{"formula": "tetragonal (P42/nmc) HfO2 with La on 12.5% of the cation sites and compensating vacancies on 3.12% of the O sites, with the dopants filling adjacent cation planes in turn, normal to the polar phase's b axis", "case": "stress-free, Hf28La4O62 cell", "xc": "r²SCAN+rVV10", "remark": "the tetragonal cell is distorted, and is tetragonal only on average", "volume per cation site [Å³]": 34.13}
{"formula": "Si substituting for Ti at the coincidence interface of C54 TiSi2(001) with N-terminated wurtzite AlN(000-1)", "case": "most stable site, one antisite atom per 0.79 nm², matched at 4:9 surface cells, rotated by 0.1°, AlN strained by 2.5% and 1.9%, with a the shortest axis and c the longest", "xc": "r2SCAN", "remark": "an idealized interface, with no sites tried inside the AlN", "shortest Si-N distance from the antisite atom [Å]": 1.86, "shortest Si-Si distance from the antisite atom [Å]": 2.46, "Bader charge of the Si antisite atom [e]": 0.42, "Voronoi volume of the Si antisite atom [Å³]": 14.0}
{"formula": "polar orthorhombic (Pca21) Hf₀.₅Zr₀.₅O₂ with Be on 3.12% of the cation sites and compensating vacancies on 1.56% of the O sites", "case": "in-plane lattice fixed to the polar phase's (001) plane at 0% biaxial strain, most stable orientation of this phase, one Zr₁₆Hf₁₅BeO₆₃ special quasirandom structure", "xc": "r2SCAN", "remark": "not checked against measurements", "energy relative to the polar Pca21 film [meV per formula unit]": 0.0}
{"formula": "planar-constrained hexagonal h-AlN with 16.7% of the cations replaced by Mg and 16.7% by Ge", "case": "zero stress, one Al₃₂Mg₈Ge₈N₄₈ special quasirandom structure (SQS)", "xc": "LDA", "remark": "not checked against measurements", "energy relative to the wurtzite phase [meV per formula unit]": 214.9}
{"formula": "Al", "sg": "Fm3̄m", "case": "Re randomly substituted for Al, concentration of 2.9 per 100 host sites, no thermal vibrations, isotropic average", "xc": "LDA + Kubo-Greenwood on PBEsol geometries", "residual resistivity [μΩ cm]": 19.0, "residual resistivity per defect concentration [μΩ cm per % of sites]": 6.6}
{"formula": "a free-standing (001) film of 6 cation layers cut from monoclinic (P21/c) HfO2", "case": "2×1 cell, bare, doped with 1 Be for Hf and 1 O vacancy per 53 Å² cell, dopants in the middle layers", "xc": "one-shot HSE06 on r²SCAN+rVV10 orbitals and geometries", "remark": "not checked against measurements; the doped film is only metastable", "solution energy (taking up wurtzite BeO and giving off monoclinic HfO2) [eV per Be]": 2.599}
{"formula": "added Sc atom in a-Si₂N₂O", "case": "charge q = +1, E_F − E_VBM = E_g/2, mean of the per-cell minimum-energy sites", "xc": "DD-PBE0 on r²SCAN geometries", "remark": "not checked against measurements; a learned potential made the glass; the guest binds to a flaw of the glass in some cells; the glass settled further in some cells", "solution energy (against a free Sc atom) [eV]": -5.67}
{"formula": "Si(100) (2×1) surface with two H per dimer, one on each dimer atom", "case": "reaction Si-H* + Co(iPr-amd)2 → Si-Co(iPr-amd)* + HiPr-amd (ligand exchange on a hydrogen-ended surface; iPr-amd = N,N'-diisopropylacetamidinato), periodic surface cell, 1.18 nm²", "xc": "r²SCAN+rVV10", "remark": "not checked against measurements; a structure isn't fully relaxed; crowded by its periodic images", "transition-state energy (relative to the separated reactants) [eV]": -0.19}
{"formula": "glassy InGaZnO₄", "case": "O atom (bonded to 2 In and 2 Ga; to 2 Ga and 1 Zn without the defect; 1.70 Å from the defect) at an O vacancy with one H 4.1 Å away (charge -1; as H on metal; the missing O was bonded to 2 Ga and 1 Zn; the metals nearest to the vacant site are In at 2.0 Å, In at 2.1 Å, In at 2.4 Å, Ga at 2.8 Å and Ga at 3.5 Å)", "xc": "HSE06 on r²SCAN geometries", "remark": "such values missed their lab check; a learned potential made the glass; it may ionize in a larger cell; metals trap two of the electrons, and in HSE06 such forms are almost never as stable as charge +1", "quadrupole coupling C_Q of ¹⁷O [MHz]": 2.11}
{"formula": "α-cristobalite SiO₂(101) slab with single (Q3) silanols at a coverage of 4.9 nm⁻²", "case": "C atom (in a molecule with no bond to the surface; bonded to 2 H and 2 C; one of 2 alike) of intact adsorbed (1,3-cyclohexadiene)(methylcyclopentadienyl)iridium, adsorbate coverage of 0.61 per nm²", "xc": "HSE06 ΔSCF on r²SCAN+rVV10 geometries", "remark": "not checked against measurements", "core-level C 1s binding-energy shift (relative to C bonded to 2 H and 2 C in gaseous Ir(MeCp)(chd)) [eV]": 0.13}
{"formula": "a bilayer of GaSe-type Ga2SeTe (Se-Ga-Ga-Te from the bottom) on GaSe-type Ga2SeTe (Te-Ga-Ga-Se from the bottom) in AbbA BccB stacking", "case": "sites lettered from the bottom, anions in capitals", "xc": "rev-vdW-DF2", "remark": "not checked against measurements; sensitive to the choice of valence shells", "interlayer spacing between the facing atomic planes [Å]": 3.131}
{"formula": "amorphous Al₂O₃ on cubic bixbyite In₂O₃(001)", "case": "O atom (bonded to 2 Al at 1.83 to 1.85 Å and 2 In at 2.26 to 2.34 Å; 4.0 Å from the defect's centre; at the interface) at an O vacancy with 2 N in place of 2 O beside it (charge +4; 0.9 Å into the amorphous Al2O3 from the interface) in a stack", "xc": "PBEsol ΔSCF on HSE06 geometries", "remark": "atoms' shifts narrowly missed their lab check; one small model of the interface; includes a wider rearrangement of the stack; atoms move off their sites", "core-level O 1s binding-energy shift (relative to the mean line inside the bixbyite In2O3 without the defect) [eV]": 1.31, "initial-state part of the O 1s shift (relative to the mean line inside the bixbyite In2O3 without the defect) [eV]": 0.65, "final-state (screening) part of the O 1s shift (relative to the mean line inside the bixbyite In2O3 without the defect) [eV]": 0.66}
{"formula": "initially bare NiAl(110), after adsorbing 4.3 N per nm²", "case": "0.92 nm² cell", "xc": "r²SCAN+rVV10", "remark": "a rebuilt layer, which a real surface needn't reach", "mean Bader charge before the modification (lifted surface Al bonded to 2 N of the added atoms) [e]": 2.00, "mean Bader charge after the modification (lifted surface Al bonded to 2 N of the added atoms) [e]": 2.03, "mean length of the intact back bonds to Ni before the modification (lifted surface Al bonded to 2 N of the added atoms) [Å]": 2.379, "mean length of the intact back bonds to Ni after the modification (lifted surface Al bonded to 2 N of the added atoms) [Å]": 2.473}
{"formula": "clean rhodium (111) surface", "case": "ordered monolayer of the phosphonic acid C10H6F17O3P (R-PO(OH)2 → RPO3H* + ½ H2, R = 1H,1H,2H,2H-perfluorodecyl), 1-molecule cell, 2.68 molecules/nm²", "xc": "BEEF-vdW on rev-vdW-DF2 geometries", "remark": "not checked against measurements", "reaction energy per molecule (from the uncoated surface and the gas, negative if favourable) [eV]": -1.67, "work function of the uncoated surface [eV]": 5.36}
{"formula": "Mg solute atom in the Σ9 (114)/[11̄0] symmetric tilt GB of face-centred cubic Cu", "case": "solute at the most compressed Cu site of the GB, 1 atom per 1.08 nm²", "xc": "r2SCAN", "remark": "this method missed its lab check", "segregation energy from a substitutional site in bulk Cu (negative if bound) [eV]": 0.10}
{"formula": "CH₂CCHNH₂ on the θ-CuAl₂(101) surface terminated by Al and Cu", "xc": "RPBE//rev-vdW-DF2", "remark": "the same calculation in rev-vdW-DF2 missed its lab check on binding energies", "harmonic free energy of adsorption at 10 Pa (200 °C) [eV]": 0.35, "harmonic free energy of adsorption at 10 Pa (300 °C) [eV]": 0.65, "harmonic free energy of adsorption at 10 Pa (400 °C) [eV]": 0.95}
{"formula": "O vacancy near the interface of ZrO₂/SiO₂ on the Si(001) substrate", "case": "0.8 Å into the amorphous SiO2 from interface 3, the second interface of SiO2 with ZrO2, at a site bonded to 1 Si + 2 Zr, Fermi level at the VBM of Si, against O2 molecules", "xc": "HISS", "remark": "one site in one model; not converged with the cell's size; not checked against measurements", "formation energy (charge +2) [eV]": 5.29}
{"formula": "the aqueous cleavage of the Hf-N bond of HfF3-NH2 (a cluster model of the oxidised surface of a nitride of Hf) by HF", "case": "3 further explicit waters, etchant at 1 mol/L, a path on which the metal first binds the new group", "xc": "ωB97M-V/SMD//B3LYP-D4", "remark": "this method missed its lab check; includes the metal's uptake of water; the metal may hold too few waters", "Gibbs energy of the reactant complex relative to the separated reactants (25 °C) [kJ/mol]": -158.9, "Gibbs energy of the first transition state relative to the separated reactants (Hf-F forms and H transfer, 25 °C) [kJ/mol]": -116.6, "Gibbs energy of the intermediate relative to the separated reactants (with the bond whole and a new group other than water on the metal, 25 °C) [kJ/mol]": -196.2, "Gibbs energy of the second transition state relative to the separated reactants (Hf-N breaks, 25 °C) [kJ/mol]": -153.0, "Gibbs energy of the product complex relative to the separated reactants (25 °C) [kJ/mol]": -206.1}
{"formula": "bare θ-TaN(0001), Ta termination", "case": "ordered monolayer of the thiol C6H6S (R-SH → RS* + ½ H2, R = phenyl), 2-molecule cell, 3.84 molecules/nm²", "xc": "optB88-vdW on rev-vdW-DF2 geometries", "remark": "this kind of calculation missed its lab check; such changes were mostly too negative; noisy by about 0.05 eV; a ring has leant over, and binds through its carbons", "change in work function on coating [eV]": -2.15}
{"formula": "monoclinic HfO₂", "case": "complex formed by Mg incorporated on the Hf sublattice and Nb incorporated on the Hf sublattice (MgHf–NbHf), charge-state-specific ground-state geometry", "xc": "r2SCAN", "remark": "the pair may not be bound; the supercell may bias an open shell's anisotropy; not checked against measurements", "slope of the formation energy with tensile biaxial strain in the (001) plane (charge -3, Fermi level at the valence band top) [meV/%]": -106, "slope of the formation energy with tensile strain under uniaxial stress along [100] (charge -3, Fermi level at the valence band top) [meV/%]": -149}
{"formula": "single Ir adatom at a triangular-microfacet step edge (B step) on the (111) face of Au", "xc": "transition-state theory on r²SCAN+rVV10", "remark": "this method missed its lab check on barriers; the adatom is metastable, as it's lower once it enters or rearranges the surface; functionals disagree on its spin", "rate per path of hopping on the terrace (25 °C) [s⁻¹]": 7.1e+09, "rate per path of hopping on the terrace (100 °C) [s⁻¹]": 2.2e+10, "rate per path of hopping on the terrace (250 °C) [s⁻¹]": 8.1e+10}
{"formula": "(OH + H)/Ge(100)-(2×1) (one pair per dimer, all OH on one side of the row)", "case": "Cl atom (no bond to the surface; accepting an H bond from O) of reacted Cl2 (split into Cl (on Ge) and Cl (with no bond to the surface)), adsorbate coverage of 0.78 per nm²", "xc": "HSE06 ΔSCF on r²SCAN+rVV10 geometries", "remark": "other products may be lower", "core-level Cl 2p3/2 binding energy (from the vacuum level of the adsorbate-free surface, calibrated to one measured line) [eV]": 201.74}
{"formula": "clean (001) face of ZrO₂ in the monoclinic phase", "case": "etch step *OH + *OH → *O + H2O(g) (H2O forming from OH and a neighbouring OH; once the site has reacted with 2 HCl), supercell cross-section 1.07 nm²", "xc": "r²SCAN+rVV10", "remark": "the surface is metastable, as it has a lower form", "O-H distance at the transition state (a bond that the reaction forms) [Å]": 1.13, "O-H distance at the transition state (a bond that the reaction breaks) [Å]": 1.32, "O-Zr distance at the transition state (a bond that the reaction breaks, shorter of two) [Å]": 2.22, "O-Zr distance at the transition state (a bond that the reaction breaks, longer of two) [Å]": 3.70, "lower bound on the transition state's imaginary frequency [cm-1]": 324}
{"formula": "outdiffusion of atomic sulfur at the silicon/titanium-terminated Ti₅Si₃(0001) surface", "case": "2.1 S atoms/nm², from the most stable subsurface site within 2.15 Å of the surface to the most stable surface site", "xc": "BEEF-vdW on rescaled rev-vdW-DF2 geometries", "remark": "not checked against measurements", "overall barrier (without zero-point energy) [eV]": 2.66}
{"formula": "Ru", "sg": "P6₃/mmc", "case": "Ti-F complex (substitutional Ti and off-center substitutional F on two Ru sites), periodic simulation cell of 96 sites", "xc": "PBEsol on rescaled r²SCAN geometries", "remark": "not checked against measurements; may include binding to the vacancy beside F; the interaction reaches far, so further shells and periodic images may matter; only an order of magnitude, with no vibrational entropy", "log10 of the equilibrium pairing constant (the pairs' concentration over the product of the lone atoms', all per host atom, in dilute solution at 100 °C)": 13.5, "log10 of the equilibrium pairing constant (the pairs' concentration over the product of the lone atoms', all per host atom, in dilute solution at 400 °C)": 7.7}
{"formula": "amorphous In-Zn oxide (In:Zn = 1:3)", "case": "O atom (bonded to 1 In and 3 Zn; 2.96 Å from the defect) at an O vacancy with one H 3.5 Å away (charge -1; as H on metal; the missing O was bonded to 1 In and 3 Zn; the metals nearest to the vacant site are Zn at 1.5 Å, Zn at 2.0 Å, Zn at 2.1 Å, In at 2.1 Å and In at 3.5 Å)", "xc": "r2SCAN", "remark": "such values missed their lab check; a learned potential made the glass; it may ionize in a larger cell; metals trap two of the electrons, and in HSE06 such forms are almost never as stable as charge +1", "quadrupole coupling C_Q of ¹⁷O [MHz]": -2.70, "field-gradient asymmetry η": 0.11}
{"formula": "silicon-rich hydrogenated amorphous silicon nitride (SiN:H) with 13% H (modelled as Si52N56H16)", "case": "reaction Si-Si + H2 → Si-H + H-Si of one molecule with one Si-Si bond, at one 2.43 Å bond picked as typical, with the attacked Si bonded to 1 H, 2 N and 1 Si, and the leaving Si to 3 N and 1 Si at angles of 91°, 98° and 145° to the bond", "xc": "PBE0-D3(BJ) on r²SCAN+rVV10 geometries", "remark": "not checked against measurements; the glass is a bond-switching model", "energy of the molecule beside the bond before it reacts (relative to the free gas and the empty glass) [eV]": -0.13}
{"formula": "amorphous In-Zn-O with In:Zn = 2:1", "case": "O atom (bonded to 2 In and 1 Zn; to 3 In and 1 Zn without the defect; 2.86 Å from the defect) at interstitial H (charge -1; as H on metal; nearest metals In at 1.8 Å, In at 1.9 Å, Zn at 2.9 Å, In at 3.0 Å and In at 3.2 Å)", "xc": "LAK on r²SCAN geometries", "remark": "such values missed their lab check; a learned potential made the glass; usually not the lowest form at this charge", "quadrupole coupling C_Q of ¹⁷O [MHz]": 3.44}
{"formula": "α-PdCl2(110)", "case": "reaction Pd* + 2 Cl* + 2 HBr(g) → Pd vacancy + PdBr2(g) + 2 HCl(g) at a top Pd atom (originally bonded to 4 Cl), 1.55 nm² cell", "xc": "RPBE//r²SCAN+rVV10", "remark": "r2SCAN+rVV10 missed its lab check on which materials etch; another spin state is close in energy", "overall reaction energy per atom removed [eV]": 1.76}
{"formula": "the reaction Hf(NH3)Br3* → Hf(NH3)Br2* + Br* on Hf/N-terminated HfN(100)", "xc": "RPBE//rev-vdW-DF2", "remark": "this method puts whole depositions too far uphill", "reaction energy (each species adsorbed separately) [eV]": -0.18}
{"formula": "amorphous Ga-Zn-O with Ga:Zn = 1:1", "case": "Zn atom (bonded to 4 O and 1 H; to 4 O without the defect; 1.82 Å from the defect) at interstitial H (charge -1; as H on metal; nearest metals Zn at 1.7 Å, Zn at 1.8 Å, Ga at 3.0 Å, Ga at 3.1 Å and Ga at 3.1 Å)", "xc": "r2SCAN", "remark": "such values missed their lab check; a learned potential made the glass; usually not the lowest form at this charge; the sign means little, as η is near 1", "quadrupole coupling C_Q of ⁶⁷Zn [MHz]": 23.1, "field-gradient asymmetry η": 0.93}
{"formula": "InP", "sg": "F4̄3m", "case": "ordered alloy with Sb substituting for 1 of 8 P atoms, electrically neutral F4̄3m cell of In₈P₇Sb, tensile test along [111], fully relaxed apart from the imposed strain", "xc": "r2SCAN", "distance between the In-P neighbours that the load stretches most (at 0% tensile strain) [Å]": 2.592, "distance between the In-P neighbours that the load stretches most (at 1% tensile strain) [Å]": 2.606, "distance between the In-P neighbours that the load stretches most (at 2.5% tensile strain) [Å]": 2.629, "distance between the In-P neighbours that the load stretches most (at 5% tensile strain) [Å]": 2.673, "distance between the In-P neighbours that the load stretches most (at 7.5% tensile strain) [Å]": 2.726, "distance between the In-P neighbours that the load stretches most (at 10% tensile strain) [Å]": 2.796}